a shorted capacitor of wurtzite GaN (0001) between V(110) electrodes, 8 cation planes thick, bcc V strained to fit the film, single domain, at the interface that the polarization points away from by r2SCAN+rVV10 (remark: not checked against measurements; an interface reacted) -> density of atomic contacts across the interface between film-side N and electrode-side V 39.9 per nm², shortest N(film)–V(electrode) distance 1.88 Å, mean contact distance between the film's nitrogen and the electrode's vanadium atoms 2.02 Å, density of atomic contacts across the interface between film-side Ga and electrode-side V 32.8 per nm², shortest Ga(film)–V(electrode) distance 2.49 Å, mean contact distance between the film's gallium and the electrode's vanadium atoms 2.80 Å